Simulation summary

Formula	Symmetry	System	Functional	Remark	ΔE_f [eV per atom]
Hf₄NiP	P4/mcc, #124	-	PBE	-	-0.65
C₃Nb₄Ta₂	C2/m, #12	C2/m order with 44% unlike pairs	r2SCAN	doubtful: it includes the strain energy of another functional's geometry	-0.64
CdGeO₂	P4/nmm, #129	-	r2SCAN+rVV10	-	-0.94
GaAl5N6	P3m1	-	AM05	doubtful: it includes the strain energy of another functional's geometry	-1.34
ordered Cu₂Sb₀.₅As₀.₅	P4mm, #99	-	PET-MAD-S 1.6 (machine-learned potential)	-	0.04
Dy₉Fe₂P₄	P4/mbm, #127	-	PBE	-	-0.81
In2AuSb	F-43m	-	r2SCAN	-	0.10
CaN₂ScTl	R3m, #160	-	TPSS	doubtful: it includes the strain energy of another functional's geometry	-0.83
Se₄SnTa	P-3m1, #164	-	r2SCAN	doubtful: it includes the strain energy of another functional's geometry	-0.61
LaPd3Se4	Pm-3n	-	vdW-DF-cx	doubtful: it includes the strain energy of another functional's geometry	-0.82
B₆Mg₂Ti	Cmmm, #65	-	revTPSS	doubtful: it includes the strain energy of another functional's geometry	-0.43
Cr₂MoN₄W	P3m1, #156	P3m1 order with 14% unlike pairs	MACE-MPA-0 (machine-learned potential)	-	-0.38
HfWO5	Pmm2	-	r2SCAN	doubtful: it includes the strain energy of another functional's geometry	-2.82
Al₂B₄N₅P	P3m1, #156	-	MACE-MPA-0 (machine-learned potential)	doubtful: it includes the strain energy of another functional's geometry	-0.39
FePtPdNi	Pmmm	-	PET-OMat-S (machine-learned potential)	-	-0.15
Mo4AlC3	P63/mmc	-	PET-OMat-S (machine-learned potential)	-	-0.08
AuSn₃	Pm-3m, #221	-	PBE	-	0.03
Co₃Mn₃N₂Ni₂	P-4m2, #115	-	PBEsol	-	-0.14
K₂NbO₆Ta	Amm2, #38	-	LDA	doubtful: it includes the strain energy of another functional's geometry	-3.08
AuInSe₂	P-4m2, #115	-	r2SCAN	-	-0.37
Cr₃Mo₄N₈Ti	P3m1, #156	-	MACE-MPA-0 (machine-learned potential)	-	-0.56
CaO₆SrZr₂	P4/mmm, #123	-	PW91	doubtful: it includes the strain energy of another functional's geometry	-3.30
Pb₇S₂Se₅	Immm, #71	-	PET-MAD-S 1.6 (machine-learned potential)	-	-0.69
CdMg₂O₄Sn	P4mm, #99	-	LDA	doubtful: it includes the strain energy of another functional's geometry	-1.84